gas-phase dissociation SiH2(NEt2)2⁺ → SiH(NEt2)2 + H⁺ | ωB97M-V//ωB97X-D3(BJ) (remark: not checked against measurements) | fragmentation energy at 0 K: 9.93 eV
the gas-phase dissociation SiMe(OH)⁻ → SiMe + OH⁻ | ωB97M-V//ωB97X-D3(BJ) (remark: not checked against measurements; more diffuse functions might bind the anion more; the ion is at best metastable) | fragmentation energy at 0 K: 3.52 eV
gas-phase cleavage of the parent ion SiH2FBr⁺ into the fragment ion SiH2F⁺ and atomic Br | ωB97M-V//ωB97X-D3(BJ) (remark: not checked against measurements) | fragmentation energy at 0 K: 1.30 eV
gas-phase dissociation HfF4(OMe2)⁻ → HfF3(OMe2) + F⁻ | ωB97M-V//ωB97X-D3(BJ) (remark: not checked against measurements; the ion is at best metastable; a dipole-bound anion wouldn't show in this basis) | fragmentation energy at 0 K: 3.37 eV
gas-phase fragmentation of the loose ion–neutral complex NH2I⁻ to I⁻ + NH2 | ωB97M-V//ωB97X-D3(BJ) (remark: not checked against measurements) | fragmentation energy at 0 K: 0.35 eV
the gas-phase dissociation LaMe2(OH)⁺ → LaMe(OH) + CH3⁺ | ωB97M-V//ωB97X-D3(BJ) (remark: not checked against measurements) | fragmentation energy at 0 K: 5.29 eV
dissociation of GeHF2Cl⁻ into GeF2Cl and H⁻ in the gas phase | ωB97M-V//ωB97X-D3(BJ) (remark: not checked against measurements) | fragmentation energy at 0 K: 3.72 eV
the gas-phase dissociation PMe2(SMe)⁻ → PMe(SMe) + CH3⁻ | ωB97M-V//ωB97X-D3(BJ) (remark: not checked against measurements; the ion is at best metastable) | fragmentation energy at 0 K: 2.34 eV
dissociation of InCl2(PH3)⁻ into InCl(PH3) and Cl⁻ in the gas phase | ωB97M-V//ωB97X-D3(BJ) (remark: not checked against measurements) | fragmentation energy at 0 K: 1.58 eV
gas-phase dissociation Co(SiCl3)(CO)⁺ (rearranged) → Co(SiCl3) + CO⁺ | ωB97M-V//ωB97X-D3(BJ) (remark: not checked against measurements) | fragmentation energy at 0 K: 7.92 eV
the gas-phase dissociation SiH(NMe2)2⁺ → SiH(NMe2)⁺ + NMe2 | ωB97M-V//ωB97X-D3(BJ) (remark: not checked against measurements) | fragmentation energy at 0 K: 4.84 eV
gas-phase dissociation IrCp(CO)(PMe3)⁻ → Ir(CO)(PMe3) + Cp⁻ | ωB97M-V//ωB97X-D3(BJ) (remark: not checked against measurements; the ion is at best metastable; a dipole-bound anion wouldn't show in this basis) | fragmentation energy at 0 K: 1.64 eV
gas-phase dissociation NiCp(allyl)⁺ (rearranged) → NiCp⁺ + allyl | ωB97M-V//ωB97X-D3(BJ) (remark: not checked against measurements; the double hybrid and the other functionals disagree) | fragmentation energy at 0 K: 2.99 eV
the gas-phase dissociation Si(O)HMe⁻ → Si(O)H + CH3⁻ | ωB97M-V//ωB97X-D3(BJ) (remark: not checked against measurements) | fragmentation energy at 0 K: 4.01 eV
gas-phase dissociation NEt⁻ → C2H5⁻ + N, parent molecule: ethylnitrene | ωB97M-V//ωB97X-D3(BJ) (remark: not checked against measurements) | fragmentation energy at 0 K: 3.65 eV
the gas-phase dissociation HfCl4(NCMe)⁻ → HfCl3(NCMe)⁻ + Cl, NCMe: acetonitrile | ωB97M-V//ωB97X-D3(BJ) (remark: not checked against measurements) | fragmentation energy at 0 K: 4.30 eV